We ran DFT-r2SCAN on Zr4IrGa (I422) and found that its density is 8.652 g/cm³, its mean distance to the nearest neighbour is 2.800 Å, its lattice constant a is 6.667 Å, its lattice constant c is 5.414 Å and its mean distance from the Ir site to its 10 nearest neighbours is 2.819 Å.